First-principles data

At the detailed balance with unit sticking on optB88-vdW//rev-vdW-DF2 level, AlH2(iPr-amd) adsorbed on Al-terminated NiAl(100) (iPr-amd: N,N'-diisopropylacetamidinate) (remark: the same calculation in rev-vdW-DF2 missed its lab check on binding energies; some starts fell apart, so it may be short-lived) shows a log10 of the desorption rate constant in s⁻¹ (200 °C) of -12.5, a log10 of the desorption rate constant in s⁻¹ (300 °C) of -6.7 and a log10 of the desorption rate constant in s⁻¹ (400 °C) of -2.6.
According to detailed balance with unit sticking on r²SCAN+rVV10//rev-vdW-DF2, CH3CHNCH3 adsorbed on Al/Cu-terminated η2-CuAl(001) (axes b < c < a) (remark: the same calculation in rev-vdW-DF2 missed its lab check on binding energies) has a log10 of the desorption rate constant in s⁻¹ (200 °C) of -0.1, a log10 of the desorption rate constant in s⁻¹ (300 °C) of 3.1 and a log10 of the desorption rate constant in s⁻¹ (400 °C) of 5.3.
According to detailed balance with unit sticking on r²SCAN+rVV10//rev-vdW-DF2, Cl* on Al-terminated Ni2Al3(10-11) (* = surface-bound atom) (remark: the same calculation in rev-vdW-DF2 missed its lab check on binding energies) has a log10 of the desorption rate constant in s⁻¹ (200 °C) of -32.8, a log10 of the desorption rate constant in s⁻¹ (300 °C) of -24.6 and a log10 of the desorption rate constant in s⁻¹ (400 °C) of -18.9.
According to detailed balance with unit sticking on optB88-vdW//rev-vdW-DF2, Al(CH3CH(CH2)CH3)2(CH3) adsorbed on Al-terminated D023-ZrAl3(110) (remark: the same calculation in rev-vdW-DF2 missed its lab check on binding energies; some starts fell apart, so it may be short-lived) has a log10 of the desorption rate constant in s⁻¹ (200 °C) of 4.9, a log10 of the desorption rate constant in s⁻¹ (300 °C) of 7.4 and a log10 of the desorption rate constant in s⁻¹ (400 °C) of 9.2.